Calculations on SrPdSi2Ge (C2) with TPSS (remark: doubtful: it includes the strain energy of another functional's geometry) yield an excess enthalpy over a mechanical mixture of I4mm SrPdSi3 and I4mm SrPdGe3 of 13.85 meV per atom.